Relaxed structures from a DFT study of these cases:
- Ge on Ga's site with added H near the interface of Si3N4 on the polar faces of GaN
- Ge on Ga's site near the interface of Si3N4 on the polar faces of GaN

They can include metastable forms and reference structures, such as a clean host or a free molecule. Learned potentials proposed many of the starting structures, and made any amorphous part.

A periodic cell (Ga74GeH22N146Si50, charge +1, net moment 1 μB), relaxed in r2SCAN:
293
Lattice="11.4786 0 0 -0.4415 11.4701 0 -0.2932 -0.2245 23.9293" pbc="T T T"
H 7.212 10.316 0.02
N 10.15 1.237 0.44
N 0.026 6.633 0.548
N 9.178 4.411 0.684
N 1.674 0.432 0.84
N 6.977 1.978 0.783
N 3.828 2.717 0.838
N 0.753 3.57 0.835
N 6.123 4.989 0.762
N 2.153 8.861 0.835
N 10.526 9.64 0.784
N 4.288 11.094 0.78
N 3.046 5.782 0.869
N 8.298 7.36 0.921
N 5.248 8.083 0.884
N 7.4 10.411 1.008
Ga 8.722 2.51 1.229
Ga 0.395 1.684 1.345
Ga 10.126 7.844 1.344
Ga 9.217 10.979 1.3
Ga 6.509 0.287 1.428
Ga 3.359 0.906 1.448
Ga 5.678 3.182 1.4
Ga 10.943 4.88 1.415
Ga 4.742 6.266 1.406
Ga 1.774 7.034 1.366
Ga 0.827 10.186 1.384
Ga 2.573 4.089 1.459
Ga 7.837 5.567 1.452
Ga 6.985 8.614 1.536
Ga 3.904 9.342 1.488
N 8.771 2.53 3.247
N 0.349 1.754 3.323
N 10.957 4.845 3.339
N 10.094 7.86 3.316
N 9.197 10.952 3.291
N 6.5 0.217 3.379
N 3.45 0.957 3.403
N 5.636 3.274 3.364
N 2.558 4.011 3.405
N 7.862 5.567 3.377
N 4.801 6.325 3.381
N 1.681 7.097 3.358
N 6.984 8.612 3.444
N 3.891 9.37 3.411
N 0.795 10.129 3.369
Ga 10.073 1.273 3.94
Ga 6.994 2.01 3.941
Ga 1.661 0.458 3.979
Ga 3.886 2.742 4.02
Ga 0.792 3.52 3.987
Ga 9.196 4.286 3.968
Ga 6.09 5.041 4.011
Ga 3.014 5.812 3.974
Ga -0.063 6.612 4.014
Ga 8.339 7.35 4.009
Ga 5.214 8.089 4.046
Ga 2.106 8.868 4.019
Ga 10.508 9.662 3.965
Ga 7.411 10.436 3.951
Ga 4.319 11.168 4.042
N 10.071 1.29 5.894
N 6.987 2.003 5.919
N 0.798 3.519 5.949
N 9.201 4.308 5.923
N 3.014 5.808 5.946
N 7.379 10.427 5.894
N 1.658 0.455 5.97
N 3.885 2.746 5.976
N 6.108 5.046 5.959
N -0.076 6.6 5.974
N 8.342 7.372 5.966
N 5.213 8.102 5.987
N 2.108 8.881 5.98
N 10.484 9.686 5.961
N 4.305 11.168 5.988
Ga 9.124 10.994 6.451
Ga 6.514 0.231 6.576
Ga 3.418 0.973 6.616
Ga 0.353 1.741 6.601
Ga 8.735 2.533 6.565
Ga 5.655 3.258 6.582
Ga 2.565 4.027 6.593
Ga 10.967 4.795 6.579
Ga 7.873 5.578 6.558
Ga 4.776 6.307 6.592
Ga 1.712 7.084 6.592
Ga 10.101 7.899 6.594
Ga 6.989 8.646 6.555
Ga 3.884 9.379 6.601
Ga 0.784 10.15 6.607
N 8.852 11.24 8.351
N 6.445 0.241 8.544
N 8.708 2.589 8.522
N 5.643 3.258 8.536
N 10.994 4.765 8.537
N 7.881 5.616 8.501
N 4.795 6.293 8.544
N 1.743 7.065 8.542
N 7.013 8.653 8.51
N 3.917 9.355 8.546
N 3.393 0.964 8.578
N 0.359 1.706 8.586
N 2.568 4.009 8.557
N 10.183 7.875 8.595
N 0.86 10.083 8.639
H 9.551 10.549 8.7
Ga 9.191 4.349 9.134
Ga 8.337 7.384 9.139
Ga 5.254 8.076 9.139
Ga 10.03 1.35 9.175
Ga 6.963 2.005 9.176
Ga 3.887 2.745 9.216
Ga 0.836 3.491 9.241
Ga 6.132 5.027 9.155
Ga 3.037 5.774 9.205
Ga 0.006 6.52 9.158
Ga 7.301 10.444 9.173
Ga 4.265 11.153 9.184
Ga 1.68 0.444 9.309
Ga 2.223 8.798 9.251
Ge 10.762 9.486 9.456
N 8.368 7.367 11.047
N 10.067 1.221 11.11
N 6.999 1.954 11.146
N 9.211 4.333 11.057
N 6.155 4.973 11.107
N 3.026 5.778 11.149
N -0.026 6.593 11.073
N 5.273 8.034 11.075
N 7.439 10.386 11.135
N 4.281 11.081 11.119
N 3.904 2.739 11.171
N 0.84 3.493 11.241
N 2.187 8.8 11.2
N 1.718 0.397 11.279
N 10.645 9.653 11.386
Ga 6.479 0.157 11.719
Ga 8.774 2.555 11.697
Ga 10.978 4.827 11.675
Ga 7.877 5.606 11.729
Ga 4.815 6.238 11.713
Ga 7.018 8.577 11.714
Ga 5.673 3.207 11.78
Ga 1.706 7.018 11.845
Ga 10.109 7.804 11.786
Ga 3.972 9.268 11.774
Ga 3.495 0.955 11.879
Ga 0.353 1.685 11.861
Ga 2.618 4.029 11.935
Ga 9.129 10.989 11.854
Ga 1.022 10.082 12.085
H 3.716 1.089 13.449
H 0.174 1.484 13.391
N 6.12 -0.014 13.549
N 8.967 2.932 13.544
N 10.813 5.179 13.599
N 8.098 5.758 13.64
N 5.033 6.086 13.605
N 7.004 8.267 13.598
N 10.015 7.794 13.66
N 2.964 4.264 13.803
N 1.42 7.11 13.756
N 4.084 8.663 13.754
N 9.051 -0.039 13.912
N 5.595 3.114 13.87
H -0.001 4.509 14.025
N 1.607 9.796 13.983
H 6.567 3.37 14.086
Si 9.166 4.553 14.09
H 4.285 9.597 14.147
Si 8.413 7.399 14.172
Si 5.516 7.591 14.207
Si -0.195 6.81 14.294
Si 4.57 4.633 14.365
H 0.467 2.634 14.466
Si 2.412 8.309 14.504
H 9.349 10.938 14.468
Si 5.635 1.315 14.596
Si 6.981 11.146 14.615
Si 8.864 1.693 14.705
N 0.567 3.381 15.157
N 7.291 1.347 15.277
Si 2.19 3.89 15.276
Si 0.917 10.58 15.27
N 1.541 0.787 15.505
N 10.69 10.621 15.678
N 3.387 2.724 15.849
N 9.215 4.3 15.754
N 4.68 0.446 15.906
N 10.119 1.813 15.902
N 5.711 7.63 15.915
N 8.482 7.839 15.87
N 6.608 10.155 15.929
N -0.373 6.767 16.032
N 4.723 4.82 16.091
Si 10.629 3.437 16.183
N 2.823 8.019 16.183
Si -0.084 0.782 16.286
Si 3.039 1.163 16.282
H 9.045 5.084 16.371
N 1.964 5.239 16.402
Si 7.053 8.571 16.456
Si 9.818 7.564 16.913
Si 4.395 7.909 16.915
N 1.305 10.006 16.905
Si 5.29 10.849 16.927
Si 4.553 3.329 16.988
H 6.448 2.056 17.081
Si 3.459 5.38 17.209
Si 0.514 5.729 17.171
Si -0.351 10.176 17.306
N 4.264 9.561 17.534
N 11.085 4.188 17.621
Si 2.528 9.149 17.618
N 5.711 2.349 17.726
H 6.821 6.032 17.844
N 2.604 1.337 17.927
N 10.314 8.897 17.948
N -0.133 0.297 18.005
N 9.407 6.414 18.099
N 4.079 6.681 18.111
N 6.864 0.106 18.178
N 3.506 3.987 18.2
N 7.095 8.752 18.164
H 2.066 0.592 18.343
N 0.616 6.729 18.601
H 8.742 2.122 18.661
Si 7.934 5.975 18.805
Si 2.68 2.716 18.938
Si 7.381 10.346 18.891
N 9.65 2.187 19.116
Si 10.067 3.869 19.06
Si 5.92 1.26 19.16
N 8.361 4.408 19.343
N 2.118 8.835 19.345
Si 10.369 0.669 19.421
Si 10.575 6.494 19.385
N 8.988 10.656 19.507
Si 6.509 8.111 19.731
Si 10.118 9.281 19.652
Si 4.287 6.261 19.837
N 4.983 -0.082 19.956
N 1.308 3.014 19.967
Si 1.615 7.254 19.954
N 3.825 2.284 20.117
N 10.935 4.958 20.084
N 5.436 4.886 20.172
N 2.576 5.845 20.281
N 7.505 6.846 20.256
N 9.907 7.756 20.325
N 4.901 7.91 20.282
N 6.645 9.741 20.326
N 6.408 2.457 20.379
Si 7.12 4.022 20.443
N 2.147 0.308 20.509
Si 1.134 4.64 20.618
N -0.021 9.877 20.605
Si 1.723 10.053 20.59
Si 3.78 0.727 20.798
Si 4.902 3.353 20.76
Si 4.786 9.723 20.812
N 10.992 0.927 21.136
Si 1.133 1.586 21.056
H -0.382 10.691 21.119
Si 8.7 7.363 21.477
H 0.172 8.224 21.526
N 0.712 7.359 21.57
N 3.141 9.866 21.684
Si 7.265 10.085 21.924
N 8.364 0.278 22.143
N 7.363 4.297 22.179
N 0.779 4.823 22.327
N 8.212 8.738 22.328
N 4.514 3.631 22.415
N 9.551 6.02 22.367
N 5.532 10.14 22.413
H 7.558 0.825 22.471
N 4.077 0.934 22.475
Si 9.801 1.255 22.493
N 1.672 2.292 22.541
N 10.117 3.03 22.518
H 5.491 6.121 22.56
Si -0.159 6.232 22.652
Si 8.968 4.394 22.836
Si 5.783 4.723 22.939
Si 3.425 2.401 23.045
Si 0.377 3.347 23.041
Si 4.048 10.821 22.959
H 1.915 8.634 23.742
H 10.164 9.395 23.691
H 7.959 7.29 23.839
H 4.986 7.913 23.793

A periodic cell (Ga74GeH22N146Si50, charge +1, net moment 1 μB), relaxed in r2SCAN:
293
Lattice="11.4786 0 0 -0.4415 11.4701 0 -0.2932 -0.2245 23.9293" pbc="T T T"
H 7.165 10.287 0.012
N 10.155 1.229 0.439
N 0.033 6.629 0.538
N 9.176 4.404 0.674
N 10.533 9.623 0.746
N 6.978 1.96 0.782
N 3.839 2.714 0.828
N 0.756 3.563 0.842
N 6.128 4.979 0.76
N 3.059 5.782 0.848
N 2.171 8.85 0.809
N 4.301 11.085 0.777
N 1.677 0.436 0.911
N 8.298 7.352 0.921
N 5.26 8.076 0.888
N 7.396 10.395 0.991
Ga 8.72 2.505 1.213
Ga 10.128 7.832 1.331
Ga 0.833 10.157 1.345
Ga 9.214 10.952 1.257
Ga 6.524 0.272 1.443
Ga 3.393 0.905 1.432
Ga 0.385 1.685 1.353
Ga 5.688 3.173 1.398
Ga 2.593 4.09 1.435
Ga 10.937 4.887 1.391
Ga 4.753 6.26 1.405
Ga 1.783 7.026 1.354
Ga 7.839 5.558 1.451
Ga 3.914 9.334 1.485
Ga 6.992 8.608 1.552
N 8.767 2.52 3.235
N 9.205 10.907 3.249
N 10.948 4.851 3.313
N 1.692 7.079 3.347
N 10.098 7.842 3.301
N 0.81 10.084 3.328
N 6.535 0.193 3.4
N 3.502 0.947 3.385
N 0.345 1.743 3.406
N 5.646 3.26 3.364
N 2.589 4.007 3.381
N 7.869 5.547 3.376
N 4.815 6.314 3.38
N 3.905 9.36 3.409
N 6.995 8.604 3.459
Ga 1.729 0.395 3.87
Ga 10.004 1.211 3.884
Ga 0.813 3.587 3.909
Ga 10.523 9.637 3.945
Ga 6.995 1.997 3.954
Ga 3.901 2.732 4.023
Ga 9.202 4.268 3.969
Ga 6.099 5.027 4.016
Ga 3.032 5.807 3.978
Ga -0.056 6.609 4.007
Ga 8.345 7.329 4.008
Ga 2.125 8.844 4.016
Ga 7.446 10.413 3.995
Ga 5.224 8.077 4.054
Ga 4.352 11.147 4.055
N 1.708 0.424 5.904
N 10.026 1.197 5.885
Ga 0.35 1.727 5.948
N 7 1.983 5.931
N 0.815 3.55 5.898
N 9.217 4.264 5.928
N 3.021 5.795 5.949
N 10.528 9.643 5.921
N 3.893 2.733 5.98
N 6.114 5.025 5.962
N -0.068 6.576 5.964
N 8.342 7.337 5.958
N 5.221 8.09 5.992
N 2.124 8.871 5.975
N 7.454 10.404 5.959
N 4.339 11.155 6.004
Ga 6.56 0.204 6.599
Ga 3.447 0.96 6.628
Ga 8.748 2.494 6.583
Ga 5.668 3.239 6.596
Ga 2.582 4.017 6.608
Ga 10.968 4.786 6.595
Ga 7.882 5.544 6.562
Ga 4.785 6.293 6.601
Ga 1.714 7.076 6.594
Ga 10.1 7.87 6.575
Ga 6.997 8.615 6.574
Ga 3.893 9.366 6.616
Ga 0.8 10.141 6.6
Ga 9.213 10.89 6.586
H 0.613 1.683 7.895
N 8.774 2.474 8.539
N 5.666 3.225 8.55
N 7.894 5.555 8.502
N 4.796 6.281 8.549
N 1.722 7.078 8.539
N 6.999 8.619 8.521
N 6.565 0.183 8.565
N 3.436 0.944 8.593
N 2.576 4.007 8.57
N 11.001 4.784 8.55
N 10.125 7.944 8.56
N 3.884 9.353 8.559
N 0.773 10.138 8.621
N 9.265 10.87 8.586
N 0.424 1.716 8.893
Ga 9.212 4.288 9.146
Ga 8.321 7.343 9.132
Ga 6.993 1.972 9.202
Ga 3.9 2.738 9.24
Ga 6.134 5.008 9.167
Ga 3.03 5.793 9.21
Ga -0.037 6.59 9.154
Ga 5.233 8.073 9.151
Ga 2.149 8.829 9.248
Ga 7.436 10.376 9.209
Ga 4.334 11.13 9.193
Ga 10.055 1.215 9.259
Ga 0.859 3.576 9.337
Ge 10.551 9.662 9.295
Ga 1.775 0.389 9.424
N 8.349 7.364 11.039
N 9.206 4.33 11.065
N 6.148 4.976 11.115
N -0.05 6.62 11.066
N 5.254 8.039 11.083
N 4.283 11.087 11.129
N 10.062 1.229 11.18
N 6.999 1.954 11.166
N 3.899 2.745 11.193
N 3.014 5.791 11.153
N 2.156 8.821 11.196
N 7.439 10.386 11.167
N 0.835 3.53 11.304
N 10.56 9.723 11.261
N 1.739 0.407 11.366
Ga 6.485 0.149 11.733
Ga 8.77 2.562 11.731
Ga 10.957 4.864 11.695
Ga 7.873 5.612 11.733
Ga 4.807 6.244 11.719
Ga 10.093 7.87 11.737
Ga 7.004 8.578 11.717
Ga 5.675 3.214 11.796
Ga 1.687 7.035 11.836
Ga 3.947 9.272 11.775
Ga 3.523 0.961 11.921
Ga 0.351 1.706 11.91
Ga 9.117 10.994 11.926
Ga 2.619 4.051 11.962
Ga 0.958 10.078 12.076
H 0.186 1.523 13.439
H 3.829 1.138 13.497
N 6.113 -0.018 13.559
N 8.943 2.952 13.575
N 10.793 5.202 13.612
N 8.092 5.779 13.644
N 5.026 6.094 13.611
N 10.009 7.828 13.628
N 6.991 8.278 13.601
N 2.966 4.273 13.821
N 1.411 7.115 13.751
N 4.069 8.669 13.758
N 5.59 3.13 13.874
N 9.03 -0.013 13.965
H -0.012 4.538 14.034
N 1.583 9.795 13.987
H 6.563 3.371 14.101
Si 9.15 4.573 14.11
H 4.271 9.604 14.147
Si 8.411 7.423 14.16
Si 5.508 7.6 14.209
Si -0.21 6.837 14.281
Si 4.573 4.642 14.374
H 0.453 2.656 14.466
Si 2.398 8.314 14.505
H 9.329 10.962 14.518
Si 5.586 1.315 14.582
Si 6.962 11.168 14.641
Si 8.832 1.712 14.738
N 0.558 3.398 15.164
N 7.25 1.366 15.293
Si 2.184 3.896 15.286
Si 0.904 10.587 15.272
N 1.528 0.796 15.51
N 10.679 10.633 15.689
N 9.207 4.322 15.773
N 4.656 0.437 15.914
N 10.103 1.83 15.923
N 3.378 2.725 15.858
N 5.704 7.634 15.918
N 8.482 7.859 15.862
N 6.59 10.159 15.939
N -0.377 6.788 16.025
N 4.723 4.82 16.101
Si 10.621 3.452 16.19
N 2.815 8.025 16.186
Si -0.096 0.795 16.291
Si 3.026 1.163 16.291
H 9.053 5.109 16.39
N 1.964 5.247 16.409
Si 7.047 8.577 16.454
Si 9.814 7.58 16.91
Si 4.388 7.913 16.917
N 1.299 10.019 16.91
Si 5.275 10.85 16.932
Si 4.548 3.327 16.992
H 6.428 2.043 17.068
Si 3.459 5.381 17.215
Si 0.511 5.745 17.164
Si -0.355 10.188 17.312
N 4.257 9.561 17.545
N 11.085 4.202 17.626
Si 2.52 9.155 17.617
N 5.703 2.343 17.726
H 6.818 6.034 17.842
N 2.594 1.34 17.936
N -0.136 0.307 18.012
N 10.312 8.907 17.953
N 9.404 6.425 18.094
N 4.075 6.684 18.114
N 6.864 0.105 18.18
N 3.504 3.988 18.207
N 7.097 8.752 18.163
H 2.051 0.598 18.351
N 0.613 6.738 18.598
H 8.747 2.131 18.657
Si 7.933 5.98 18.8
Si 2.674 2.72 18.942
Si 7.382 10.347 18.888
N 9.648 2.195 19.125
Si 10.069 3.876 19.062
Si 5.926 1.259 19.157
N 8.362 4.415 19.341
N 2.115 8.837 19.347
Si 10.366 0.674 19.422
Si 10.573 6.502 19.38
N 8.986 10.661 19.512
Si 6.509 8.112 19.728
Si 10.118 9.286 19.656
Si 4.285 6.264 19.836
N 4.984 -0.078 19.956
N 1.299 3.016 19.969
Si 1.614 7.256 19.951
N 3.811 2.289 20.131
N 10.934 4.968 20.086
N 5.436 4.89 20.171
N 2.573 5.847 20.281
N 7.505 6.847 20.255
N 9.906 7.76 20.326
N 4.902 7.911 20.283
N 6.647 9.741 20.324
N 6.404 2.461 20.373
Si 7.118 4.027 20.435
N 2.146 0.306 20.513
Si 1.132 4.643 20.618
N -0.022 9.876 20.613
Si 1.723 10.052 20.592
Si 3.78 0.728 20.797
Si 4.9 3.356 20.755
Si 4.788 9.723 20.807
N 10.993 0.926 21.136
Si 1.134 1.586 21.054
H -0.381 10.692 21.125
Si 8.699 7.363 21.474
H 0.173 8.224 21.527
N 0.713 7.359 21.568
N 3.144 9.865 21.684
Si 7.269 10.085 21.921
N 8.367 0.279 22.146
N 7.364 4.294 22.173
N 0.78 4.819 22.329
N 8.215 8.738 22.328
N 4.518 3.631 22.412
N 9.55 6.019 22.365
N 5.538 10.137 22.411
H 7.563 0.82 22.486
N 4.079 0.929 22.475
Si 9.806 1.255 22.484
N 1.672 2.284 22.545
N 10.121 3.028 22.518
H 5.496 6.119 22.563
Si -0.158 6.229 22.643
Si 8.968 4.393 22.827
Si 5.787 4.72 22.936
Si 3.432 2.4 23.035
Si 0.379 3.341 23.041
Si 4.057 10.817 22.956
H 1.95 8.608 23.717
H 10.16 9.362 23.654
H 7.947 7.285 23.839
H 5.005 7.906 23.797

A periodic cell (Ga74GeH22N146Si50), relaxed in r2SCAN:
293
Lattice="11.4786 0 0 -0.4415 11.4701 0 -0.2932 -0.2245 23.9293" pbc="T T T"
H 7.235 10.3 0.024
N 10.162 1.232 0.445
N 0.036 6.629 0.545
N 9.186 4.405 0.69
N 1.688 0.434 0.84
N 6.995 1.968 0.798
N 3.842 2.714 0.841
N 0.764 3.568 0.84
N 6.136 4.98 0.768
N 2.172 8.856 0.829
N 10.541 9.636 0.78
N 4.305 11.092 0.783
N 3.062 5.777 0.863
N 8.307 7.354 0.928
N 5.27 8.077 0.893
N 7.417 10.403 1.012
Ga 8.739 2.501 1.253
Ga 10.138 7.839 1.345
Ga 9.233 10.973 1.311
Ga 6.53 0.276 1.448
Ga 0.405 1.68 1.359
Ga 5.694 3.172 1.413
Ga 10.953 4.878 1.423
Ga 4.756 6.261 1.415
Ga 1.787 7.028 1.364
Ga 0.846 10.184 1.38
Ga 3.375 0.903 1.455
Ga 2.587 4.087 1.465
Ga 7.849 5.561 1.466
Ga 3.923 9.338 1.489
Ga 7.003 8.612 1.56
N 0.358 1.747 3.335
N 8.797 2.511 3.27
N 10.969 4.841 3.343
N 1.694 7.087 3.35
N 10.11 7.85 3.307
N 9.22 10.942 3.291
N 6.533 0.202 3.401
N 3.478 0.951 3.404
N 5.658 3.264 3.373
N 2.576 4.004 3.406
N 7.88 5.556 3.388
N 4.82 6.318 3.385
N 3.919 9.366 3.407
N 0.822 10.125 3.355
N 7.009 8.611 3.464
Ga 1.685 0.455 3.981
Ga 10.093 1.243 3.985
Ga 7.016 2 3.964
Ga 3.904 2.735 4.032
Ga 0.807 3.519 3.994
Ga 9.215 4.271 3.988
Ga 6.107 5.033 4.026
Ga 3.029 5.807 3.983
Ga -0.051 6.611 4.024
Ga 8.362 7.34 4.026
Ga 2.132 8.859 4.008
Ga 10.534 9.65 3.959
Ga 7.453 10.43 3.998
Ga 5.234 8.084 4.057
Ga 4.345 11.161 4.057
N 10.093 1.23 5.947
N 7.012 1.991 5.935
N 0.812 3.531 5.944
N 9.22 4.28 5.939
N 3.029 5.806 5.947
N 10.534 9.66 5.916
N 7.445 10.416 5.947
N 1.688 0.462 5.953
N 3.905 2.743 5.984
N 6.124 5.037 5.969
N -0.068 6.605 5.978
N 8.362 7.357 5.974
N 5.234 8.096 5.99
N 2.147 8.867 5.951
N 4.34 11.164 6.002
Ga 6.558 0.214 6.599
Ga 3.439 0.966 6.634
Ga 0.382 1.75 6.607
Ga 8.769 2.496 6.596
Ga 5.677 3.246 6.598
Ga 2.581 4.027 6.601
Ga 10.982 4.804 6.596
Ga 7.895 5.562 6.572
Ga 4.789 6.301 6.602
Ga 1.721 7.086 6.594
Ga 10.116 7.915 6.629
Ga 7.007 8.628 6.577
Ga 3.903 9.372 6.609
Ga 0.824 10.142 6.575
Ga 9.209 10.914 6.572
N 8.77 2.493 8.548
N 10.989 4.834 8.548
N 7.901 5.588 8.509
N 4.796 6.287 8.549
N 1.731 7.075 8.537
N 6.995 8.622 8.521
N 0.857 10.087 8.533
N 9.178 10.885 8.527
N 6.54 0.198 8.563
N 3.42 0.959 8.592
N 0.395 1.79 8.556
N 5.671 3.239 8.55
N 2.588 4.022 8.56
N 10.145 8.036 8.609
N 3.906 9.355 8.551
Ga 9.212 4.303 9.135
Ga 8.357 7.386 9.134
Ga 5.241 8.077 9.145
Ga 10.123 1.218 9.214
Ga 7.001 1.98 9.194
Ga 3.895 2.742 9.221
Ga 0.836 3.544 9.233
Ga 6.141 5.023 9.159
Ga 3.025 5.793 9.204
Ga -0.049 6.643 9.153
Ga 2.163 8.831 9.218
Ga 7.42 10.388 9.183
Ga 4.305 11.145 9.18
Ga 1.645 0.44 9.309
Ge 10.612 9.896 9.353
H -0.479 11.375 9.927
N 8.339 7.365 11.045
N 9.196 4.338 11.059
N 6.142 4.984 11.108
N 3.008 5.797 11.15
N -0.053 6.617 11.069
N 5.249 8.044 11.081
N 4.284 11.088 11.118
N 10.038 1.255 11.166
N 6.986 1.957 11.162
N 3.9 2.757 11.181
N 0.829 3.518 11.237
N 2.148 8.826 11.18
N 7.437 10.385 11.151
N 1.757 0.43 11.334
N 10.537 9.666 11.35
Ga 6.485 0.146 11.714
Ga 8.758 2.57 11.714
Ga 10.962 4.851 11.66
Ga 7.867 5.615 11.723
Ga 4.799 6.248 11.71
Ga 7.001 8.582 11.713
Ga 5.671 3.221 11.783
Ga 1.678 7.042 11.825
Ga 10.082 7.844 11.751
Ga 3.937 9.277 11.758
Ga 3.523 0.969 11.875
Ga 0.347 1.706 11.867
Ga 2.601 4.047 11.928
Ga 9.117 11.004 11.893
Ga 0.948 10.096 12.037
H 0.185 1.534 13.406
N 6.104 -0.054 13.539
H 3.914 1.162 13.479
N 8.931 2.949 13.565
N 10.792 5.187 13.594
N 8.077 5.768 13.64
N 5.008 6.094 13.605
N 9.996 7.802 13.647
N 6.984 8.273 13.601
N 1.402 7.115 13.747
N 4.058 8.669 13.749
N 2.948 4.26 13.803
N 9.022 -0.022 13.939
N 5.582 3.135 13.858
H -0.019 4.52 14.013
N 1.569 9.801 13.97
H 6.552 3.372 14.097
Si 9.145 4.566 14.094
H 4.264 9.607 14.13
Si 8.398 7.408 14.161
Si 5.495 7.599 14.201
Si -0.217 6.821 14.277
Si 4.558 4.635 14.355
Si 5.543 1.292 14.532
H 0.441 2.649 14.459
Si 2.386 8.32 14.491
H 9.32 10.956 14.493
Si 6.951 11.158 14.622
Si 8.813 1.706 14.717
N 0.548 3.385 15.164
N 7.227 1.355 15.259
Si 2.173 3.889 15.273
Si 0.892 10.585 15.261
N 1.514 0.793 15.506
N 10.667 10.629 15.683
N 3.366 2.718 15.849
N 9.201 4.323 15.761
N 4.64 0.425 15.901
N 10.083 1.824 15.913
N 5.693 7.634 15.912
N 8.468 7.846 15.867
N 6.588 10.158 15.934
N -0.384 6.775 16.025
N 4.71 4.814 16.087
Si 10.607 3.446 16.182
N 2.804 8.028 16.178
Si -0.112 0.793 16.281
Si 3.015 1.157 16.285
H 9.049 5.113 16.374
N 1.954 5.239 16.403
Si 7.037 8.574 16.45
Si 9.807 7.573 16.906
Si 4.375 7.912 16.909
N 1.288 10.017 16.902
Si 5.267 10.849 16.92
H 6.409 2.027 17.049
Si 4.538 3.321 16.979
Si 3.452 5.376 17.205
Si 0.503 5.736 17.162
Si -0.365 10.187 17.305
N 4.249 9.56 17.54
N 11.073 4.194 17.622
Si 2.511 9.155 17.609
N 5.693 2.335 17.714
H 6.812 6.033 17.845
N 2.588 1.336 17.933
N 10.305 8.904 17.948
N -0.149 0.306 18.006
N 9.399 6.423 18.097
N 4.067 6.68 18.106
N 6.856 0.104 18.175
N 3.5 3.984 18.199
N 7.087 8.752 18.161
H 2.041 0.598 18.347
N 0.608 6.733 18.596
H 8.743 2.127 18.655
Si 7.928 5.979 18.803
Si 2.671 2.717 18.939
Si 7.373 10.346 18.885
N 9.64 2.192 19.128
Si 10.062 3.873 19.059
Si 5.918 1.26 19.151
N 8.356 4.413 19.342
N 2.108 8.838 19.343
Si 10.361 0.673 19.424
Si 10.569 6.499 19.38
N 8.98 10.659 19.511
Si 6.504 8.112 19.727
Si 10.112 9.284 19.652
Si 4.279 6.263 19.83
Si 1.608 7.255 19.948
N 4.978 -0.077 19.955
N 1.296 3.016 19.967
N 3.809 2.29 20.128
N 10.928 4.964 20.084
N 5.431 4.89 20.171
N 2.568 5.847 20.278
N 7.5 6.849 20.256
N 9.902 7.759 20.325
N 4.895 7.911 20.279
N 6.641 9.742 20.324
N 6.4 2.461 20.368
Si 7.117 4.024 20.442
N 2.143 0.308 20.515
Si 1.126 4.641 20.617
N -0.027 9.879 20.605
Si 1.719 10.053 20.59
Si 3.777 0.73 20.8
Si 4.896 3.356 20.758
Si 4.782 9.726 20.809
N 10.989 0.927 21.14
Si 1.131 1.588 21.059
H -0.386 10.693 21.12
Si 8.696 7.363 21.478
H 0.168 8.224 21.527
N 0.708 7.359 21.568
N 3.14 9.867 21.683
Si 7.263 10.087 21.922
N 8.365 0.278 22.151
N 7.366 4.29 22.179
N 0.777 4.823 22.327
N 8.209 8.739 22.327
N 4.521 3.629 22.417
N 9.549 6.019 22.369
N 5.532 10.139 22.41
H 7.564 0.818 22.502
N 4.08 0.932 22.476
Si 9.804 1.254 22.503
N 1.677 2.294 22.542
N 10.123 3.028 22.524
H 5.5 6.113 22.566
Si -0.16 6.231 22.653
Si 8.971 4.39 22.842
Si 5.79 4.716 22.947
Si 3.431 2.4 23.049
Si 0.382 3.347 23.048
Si 4.053 10.821 22.963
H 1.938 8.627 23.736
H 10.175 9.394 23.688
H 7.958 7.281 23.846
H 5.017 7.906 23.802
